First-principles data

compound, space group, case, functional, remark, result
an isolated pair of neutral Li and Cd atoms, -, "lowest electronic state found, head-on collision, by centre-of-mass energy", scalar-relativistic LDA, not checked against measurements, turning-point distance for a collision energy of 1 eV 1.944 Å; turning-point distance for a collision energy of 3 eV 1.652 Å; turning-point distance for a collision energy of 10 eV 1.294 Å; turning-point distance for a collision energy of 30 eV 1.007 Å; turning-point distance for a collision energy of 100 eV 0.736 Å; turning-point distance for a collision energy of 300 eV 0.512 Å
HNEt2 adsorbed on bare W(110), -, "adsorbed without dissociation, 0.88/nm²", r²SCAN+rVV10, -, "Bader net charge on the adsorbed molecule or its fragments 0.01 e; adsorbate-induced work-function shift, Δφ -1.19 eV"
unsupported 5-cation-layer HfO2 (111) slab cleaved from the monoclinic P21/c phase, -, H2O coverage of 3 per 49 Å² on each side, one-shot HSE06 on r²SCAN+rVV10 orbitals and geometries, not checked against measurements; sensitive to the arrangement of H; the k-mesh can miss a band edge, "electron affinity E_vac − E_C (bulk E_C, avg. of both faces) 1.65 eV"
isolated neutral Li–O diatomic system, -, "b = 0 trajectory on the lowest electronic state found, as a function of relative translational energy", scalar-relativistic LDA, not checked against measurements, turning-point distance for a collision energy of 1 eV 1.052 Å; turning-point distance for a collision energy of 3 eV 0.994 Å; turning-point distance for a collision energy of 10 eV 0.862 Å; turning-point distance for a collision energy of 30 eV 0.654 Å; turning-point distance for a collision energy of 100 eV 0.4279 Å; turning-point distance for a collision energy of 300 eV 0.2817 Å
zinc-blende AlAs, F-43m, "Si on As's site, in the growth that favours it most, with chemical potentials relative to the elements of 0 eV for Si and -1.25 eV for As", r²SCAN with HSE06 band edges, the defect may not keep this charge in a larger cell; not checked against measurements, ΔE_f(q = +1) with the Fermi energy at the VBM 1.47 eV
surface reaction RhCl(CO)2_ads → Rh(CO)2_ads + Cl_ads on Rh(111) with 6.0 × 10¹⁴ cm⁻² of preadsorbed Cl, -, periodic surface cell of 1.01 square nanometres, optB88-vdW//rev-vdW-DF2, "the same calculation in rev-vdW-DF2 missed its lab check on clean surfaces' barriers; any barrier to entering the layer is left out; no saddle, and the path may rise further", E_max(proposed path) − E(gas-phase reactant) -0.25 eV
"polar orthorhombic (Pca21) Hf0.5Zr0.5O2 with Y on 6.25% of the cation sites, compensating vacancies on 1.56% of the O sites and uncompensated vacancies on 1.56% of the O sites", -, "stress-free, one quasi-random Hf15Zr15Y2O62 cell, uniform polarization reversal with the polar and spacer layers swapping roles", HSE06 on r²SCAN+rVV10 geometries, an electronic state is unsure, calculated E_g (at the transition state) 2.15 eV
CuAl2, "I4/mcm, #140", "V_Al–O complex, O adjacent to 3 Al, including the cost of creating the vacancy, H2O as O source with H2 as by-product, elemental reservoir for the removed Al", PBEsol on rescaled r²SCAN geometries, not checked against measurements, E_sol (no ZPE) 0.11 eV; energy of dissolution (r2SCAN ZPVE included) -0.10 eV
the reaction SiHCl3* → SiCl3* + H* on Mo(111), -, -, harmonic transition-state theory on rev-vdW-DF2, this method missed its lab check on barriers; it probably has a faster way to split; the saddle is mainly another motion than the bond's breaking; further bonds break past the saddle, "log10 of the rate constant of the forward reaction in s⁻¹ at 200 °C 12.6; log10 of the rate constant of the forward reaction in s⁻¹ at 300 °C 12.6; log10 of the rate constant of the forward reaction in s⁻¹ at 400 °C 12.6; 300 °C reverse rate constant per site at unit coverages, log10(k/s⁻¹) -8.6; reactive sticking coefficient at 300 °C (log10) 0.0"
dissociative electron attachment to gas-phase Nb(O)H yielding NbO⁻ + H, -, -, B2GP-PLYP-D3(BJ)//ωB97X-D3(BJ), not checked against measurements; spin-contaminated, thermochemical threshold at 0 K 1.63 eV
LiYCu2P2, P-3m1, r2SCAN structure, PBEsol + Boltzmann transport with a constant mean free path, the same calculation in r2SCAN missed its lab check, 1/(e·abs(mean R_H)) at 295 K 0.713 ×10²² cm⁻³; Hall mobility per nm of mean free path at 295 K 1.40 cm²/Vs
HF-induced splitting of the Si–N bond in a water-solvated silicon nitride cluster (Si(NH2)2(OH)-NHSiH3), -, "1 M etchant, 3 more waters treated explicitly, associative channel", LC-ωPBE-D3(BJ)/SMD//B3LYP-D4, this method missed its lab check, "ΔG of the reactant complex vs. separated reactants (25 °C) -8.2 kJ mol⁻¹; Gibbs free energy of the first transition state (Si-O bond formation) relative to the separated reactants at 25 °C 17.2 kJ mol⁻¹; Gibbs free energy of the first intermediate (adduct) relative to the separated reactants at 25 °C -4.2 kJ mol⁻¹; ΔG of the second intermediate vs. separated reactants (adduct, 25 °C) -12.2 kJ mol⁻¹; Gibbs free energy of TS3 (3 H transfers) relative to the separated reactants at 25 °C 7.6 kJ mol⁻¹; Gibbs free energy of the third intermediate (adduct) relative to the separated reactants at 25 °C -52.9 kJ mol⁻¹"